Simulation summary

At the DFT (PBE) level, InGa3PSb3 (R3m) shows a volume of 29.0 A^3/atom.